Compound  Case  Method  Remark  Result
an isolated pair of neutral F and In atoms  lowest electronic state found, relative to the separate atoms  scalar-relativistic r²SCAN  not checked against measurements  potential energy of interaction with the atoms 0.5 Å apart 884.0 eV; potential energy of interaction with the atoms 0.6 Å apart 493.0 eV; potential energy of interaction with the atoms 0.7 Å apart 289.3 eV; potential energy of interaction with the atoms 0.8 Å apart 176.8 eV; potential energy of interaction with the atoms 0.9 Å apart 111.3 eV; potential energy of interaction with the atoms 1 Å apart 70.69 eV
fluorine incorporated in place of oxygen in the amorphous In$_{2}$O$_{3}$ network  E$_{F}$ = E$_{C}$, relative to ½F$_{2}$ and ½O$_{2}$, O site with In neighbors at 2.12, 2.12, 2.18 and 2.25 Å in the pristine host  DFT-HSE06  a learned potential made the glass; not checked against measurements; one site in one model  ΔE$_{f}$ (charge +1) -1.21 eV
Si$_{2}$H$_{6}$ on SiCl-covered, Si-terminated CoSi$_{2}$(111) (SiCl coverage 5.4 nm⁻²)  slab cell with a surface area of 1.12 nm²  RPBE//rev-vdW-DF2  the same calculation in rev-vdW-DF2 missed its lab check on clean surfaces  binding energy to the surface (negative if bound) 0.27 eV; adsorption energy difference from the bare surface (positive if weaker) 0.08 eV
amorphous In-Ga-O with In:Ga = 3:1  O atom (neighbours In at 2.08 Å (which has 4 O), In at 2.09 Å (5 O), In at 2.63 Å (6 O); 3.28 Å from the defect) at an O vacancy (charge 0; the missing O was bonded to 3 In and 1 Ga; nearest metals In at 1.9 Å, In at 2.2 Å, In at 2.5 Å, Ga at 3.1 Å and Ga at 3.5 Å)  r²SCAN ΔSCF  not checked against measurements; a learned potential made the glass; it may ionize in a larger cell; includes a lasting rearrangement of the glass  ΔE$_{B}$(O 1s) with respect to the pristine-film O average -1.50 eV
non-crystalline SiO$_{2}$ with 4.1 surface OH groups per square nanometer  reaction O-[C6H15Si]* + Ru(EtCp)2 → O-Ru(EtCp)* + [C6H15Si]EtCp (Ru(EtCp)2 = bis(ethylcyclopentadienyl)ruthenium) at a full inhibitor layer of butyl(dimethylamino)dimethylsilane (bound by SiMe2(nBu)(NMe2) + H* → SiC6H15* + C2H7N; 2.1 per nm²), in-plane cell area 1.45 nm²  ωB97M-V//r²SCAN+rVV10  not checked against measurements; from a constrained structure, not a true saddle; one patch of a glass that a learned potential made; the slab has a lower form  energy of the transition state with respect to the separated reactants 3.58 eV; barrier height measured from the adsorbed state 4.44 eV
reaction Ru(dmbd)(CO)3* → Ru(CH3C(CH)C(CH2)CH3)(CO)3* + H* on Ru(10-11)  dmbd: 2,3-dimethylbutadiene  rev-vdW-DF2  it probably has a faster way to split  transition-state C–H bond length for the bond being broken 1.55 Å; absolute value of the transition-state imaginary frequency, frozen slab 935 cm⁻¹; total net Bader charge of the adsorbed species in the TS geometry -1.23 e; ZPE correction to the forward barrier -0.15 eV
hexagonal GaN  missing Ga atom complexed with Si at the Ga position ($\mathrm{v_{Ga}}$–$\mathrm{Si_{Ga}}$), charge 0, spin 1, about C1 symmetry, nucleus: Ga with 4 N at 1.92 to 1.95 Å, 1.92 Å from the atom with the most spin  DFT-HSE06  the ground state is unsure; the isotropic part lacks core polarization  ⁶⁹Ga A-tensor eigenvalue of least magnitude -50.6 MHz; ⁶⁹Ga principal hyperfine coupling constant (second largest in magnitude) -51.8 MHz; ⁶⁹Ga principal hyperfine coupling constant (largest in magnitude) -52.3 MHz
Ruddlesden-Popper Sr2TiO4 with 2 Zr for Ti in 4 formula units  lowest arrangement found, stress-free, space group P21/c, the ideal Ruddlesden-Popper cell's axes a ≤ b, single domain at 0 K and fixed strain  DFT-PBEsol  the same calculation in r2SCAN+rVV10 missed its lab check  ΔD/(ε$_{0}$ ΔE) along b between E = ±1 MV/cm 41.1; P$_{ind}$ along b at 1 MV/cm 3.55 μC/cm²; ESD at 1 MV/cm along b 1.77 J/cm³
clean Cu(111)  reaction [C6H13S]* + HfCl4 → Cl* + [C6H13S]HfCl3 at a full inhibitor layer of hexanethiol (bound by HexSH → C6H13S* + ½ H2; 6.1 per nm²), less one molecule per cell,, in-plane cell area 1.48 nm²  rev-vdW-DF2//r²SCAN+rVV10  not checked against measurements; from a constrained structure, not a true saddle; the products lie above the transition state; the top may be a constrained point on the way into the layer  energy of the transition state with respect to the separated reactants 0.84 eV
amorphous In-Ga-Zn-O (In:Ga:Zn = 1:3:6)  O atom (bonded to 4 Zn at 1.90 to 1.98 Å), quenched, defect-free, sample ID 2  HSE06 on r²SCAN geometries  such values missed their lab check; a learned potential made the glass  ¹⁷O C_Q 1.87 MHz
non-crystalline Al$_{2}$O$_{3}$ carrying 7.2 OH per nm² of surface  Ta atom (bonded to 5 F, and to 3 O of the surface) of intact adsorbed TaF5, surface concentration Γ = 0.90 nm⁻²  HSE06 ΔSCF on r²SCAN+rVV10 geometries  its lab check passed, but had no case like this; one small patch, and a learned potential made the glass; the surface is metastable, as it has a lower form; its calibration, in a metal, may not carry over; a bond of the surface opens; less sure for a transition metal in a compound  tantalum 4f7/2 ionisation energy referred to the adsorbate-free surface's vacuum level after calibration against a single measured line 32.83 eV
(Ca, Ti)-codoped w-AlN with Ca on 16.7% and Ti on 16.7% of cation sites  (0001) growth plane, -1% biaxial strain, disorder represented by a single quasi-random Al$_{32}$Ca$_{8}$Ti$_{8}$N$_{48}$ supercell  DFT (LDA)  not checked against measurements  open-circuit LA velocity along c, v$_{L}$^D 8.89 km/s
elementary step CH$_{2}$CO* + * → CH$_{2}$* + CO* on Co(0001)  -  RPBE//rev-vdW-DF2  the top lies below the separated reactants or products  transition-state energy relative to the adsorbed reactant -0.13 eV; saddle-point energy with respect to the gaseous reactant -0.50 eV
clean InP(110) with adsorbed SiH$_{4}$  molecular adsorption, coverage 0.68 nm⁻²  ωB97M-V//r²SCAN+rVV10  the same calculation in r2SCAN+rVV10 missed its lab check  ΔE$_{ads}$ (negative means binding) -0.40 eV
isolated neutral H–Cs atom pair  unrestricted formalism, lowest electronic state obtained  scalar-relativistic r²SCAN  -  number of excess majority-spin electrons at a distance of 0.2 Å 2; number of excess majority-spin electrons at a distance of 0.3 Å 2; number of excess majority-spin electrons at a distance of 0.35 Å 2; number of excess majority-spin electrons at a distance of 0.4 Å 2; number of excess majority-spin electrons at a distance of 0.6 Å 0.00; number of excess majority-spin electrons at a distance of 0.7 Å 0.00
isolated neutral Nb–Ba atom pair  pair energy minus the sum of the isolated-atom energies, lowest state found  scalar-relativistic r²SCAN  not checked against measurements  potential energy of interaction with the atoms 0.35 Å apart 8652.5 eV; potential energy of interaction with the atoms 0.4 Å apart 5953.0 eV; potential energy of interaction with the atoms 0.45 Å apart 4284.9 eV; potential energy of interaction with the atoms 0.5 Å apart 3181.2 eV; potential energy of interaction with the atoms 0.6 Å apart 1820.5 eV; potential energy of interaction with the atoms 0.7 Å apart 1056.4 eV